Simulation summary

Calculations on the initial uptake of tricarbonyl(trimethylenemethane)ruthenium after the inhibitor bis(dimethylamino)dimethylsilane (100 Pa; a full layer wherever it stays) on bare Ru(0001) versus amorphous HfO2 with 6.7 OH per nm² (precursor at 10 Pa) with transition-state theory on optB88-vdW//r²SCAN+rVV10 (no better than guessing on published processes) (remark: r2SCAN+rVV10 missed its lab check on sticking probabilities; first steps on ideal surfaces, not a film's selectivity; one patch of a glass that a learned potential made; this approach missed its lab check on selectivity; uptake on HfO2 may be too high; uptake on Ru(0001) may be too high) yield a log10[uptake rate on Ru(0001) / uptake rate on HfO2] at 150 °C of 8.8, a log10[uptake rate on Ru(0001) / uptake rate on HfO2] at 250 °C of 6.9 and a log10[uptake rate on Ru(0001) / uptake rate on HfO2] at 350 °C of 5.7.